formula, space group, method, result
YAuS2, "Pnma, #62", r²SCAN shifted to the HSE06 gap, refractive index in the long-wavelength limit 2.51; ε_inf 6.30; n at 589 nm 2.67; optical birefringence (λ → ∞) 0.325; birefringence Δn at 589 nm 0.383; νd 12
iron trigallide (FeGa3), "P42/mnm, #136", r2SCAN, C11 219 GPa; C12 71.8 GPa; C13 82.2 GPa; C33 161 GPa; C44 89.5 GPa; C66 88.8 GPa
TlCuPO4, "C2/c, #15", r2SCAN, electron m* (∥ b) 4.4 m_e; electron effective mass at 4° from the normal to the bc plane 33 m_e
Os2Al3, "I4/mmm, #139", r2SCAN, unscreened free-carrier plasma energy ħω_p 4.40 eV; minimum Drude plasma frequency over polarization directions 2.55 eV; ħω of the lowest plasmon 1.44 eV; transparency bandwidth above the plasmon resonance 0.00 eV; percentage of solar radiation absorbed by an opaque slab 55 %; visible light transmittance of a 10 nm film 38 %